DFT results

Q: What does PET-OMAD-S (machine-learned potential) give for TiSi₅N₈ (F4̄3m)?
A: The longitudinal speed of sound in a polycrystal is 10.83 km/s, the transverse speed of sound in a polycrystal is 6.142 km/s and the elastic Debye temperature is 986.2 K.